{"formula": "Ba2LaBiO6", "sg": "I4/m", "xc": "r²SCAN", "energy spacing of the two uppermost valence bands [eV]": 0.07}
{"formula": "NaCaPaO4", "sg": "No. 74", "xc": "r²SCAN", "energy spacing of the two uppermost valence bands [eV]": 0.14}
{"formula": "scandium tellurite (Sc2(TeO3)3)", "sg": "No. 176", "xc": "r²SCAN", "energy spacing of the two uppermost valence bands [eV]": 0.00}
{"formula": "CsRb3Ag2Bi2", "sg": "Pm", "xc": "r²SCAN+rVV10", "energy spacing of the two uppermost valence bands [eV]": 0.04}
{"formula": "LiLu(CN2)2", "sg": "No. 60", "xc": "r²SCAN", "energy spacing of the two uppermost valence bands [eV]": 0.00}
{"formula": "Zn2SnSe4", "sg": "No. 111", "xc": "r²SCAN+rVV10", "energy spacing of the two uppermost valence bands [eV]": 0.10}
{"formula": "ordered BaTe0.25S0.75", "sg": "No. 65", "xc": "r²SCAN+rVV10", "energy spacing of the two uppermost valence bands [eV]": 0.07}
{"formula": "ordered Ge0.75Si0.25", "sg": "No. 115", "xc": "r²SCAN", "energy spacing of the two uppermost valence bands [eV]": 0.00}
{"formula": "K3DyY2S6", "sg": "C2/m", "xc": "r²SCAN+rVV10", "energy spacing of the two uppermost valence bands [eV]": 0.00}
{"formula": "TiCoOsAl", "sg": "F-43m", "xc": "r²SCAN", "energy spacing of the two uppermost valence bands [eV]": 0.00}
{"formula": "SrTiTeO6", "sg": "No. 149", "xc": "r²SCAN", "energy spacing of the two uppermost valence bands [eV]": 0.18}
{"formula": "NaBe2In3F8", "sg": "No. 164", "xc": "r²SCAN", "energy spacing of the two uppermost valence bands [eV]": 0.00}
{"formula": "FrAs4O6Cl", "sg": "No. 191", "xc": "r²SCAN+rVV10", "energy spacing of the two uppermost valence bands [eV]": 0.22}
{"formula": "CdHfGeO5", "sg": "C2/c", "xc": "r²SCAN", "energy spacing of the two uppermost valence bands [eV]": 0.00}
{"formula": "K3BiCl6", "sg": "No. 14", "xc": "r²SCAN+rVV10", "energy spacing of the two uppermost valence bands [eV]": 0.00}
{"formula": "CsKNaCl3", "sg": "No. 11", "xc": "r²SCAN+rVV10", "energy spacing of the two uppermost valence bands [eV]": 0.00}
{"formula": "C8H7F3O6PbS", "sg": "No. 2", "xc": "r²SCAN+rVV10", "energy spacing of the two uppermost valence bands [eV]": 0.17}
{"formula": "CsSi3O6(OH)", "sg": "No. 19", "xc": "r²SCAN", "energy spacing of the two uppermost valence bands [eV]": 0.00}
{"formula": "ordered Cs0.6Na0.4Cl", "sg": "No. 71", "xc": "r²SCAN+rVV10", "energy spacing of the two uppermost valence bands [eV]": 0.03}
{"formula": "K8H3Cl4F", "sg": "No. 166", "xc": "r²SCAN+rVV10", "energy spacing of the two uppermost valence bands [eV]": 0.00}
{"formula": "NdH2Br", "sg": "No. 166", "xc": "r²SCAN+rVV10", "energy spacing of the two uppermost valence bands [eV]": 1.49}
{"formula": "CsCuPo", "sg": "C2/m", "xc": "r²SCAN+rVV10", "energy spacing of the two uppermost valence bands [eV]": 0.77}
{"formula": "YAgOTe", "sg": "No. 129", "xc": "r²SCAN", "energy spacing of the two uppermost valence bands [eV]": 0.00}
{"formula": "Cs2Rb3InCl6", "sg": "C2/m", "xc": "r²SCAN+rVV10", "energy spacing of the two uppermost valence bands [eV]": 1.31}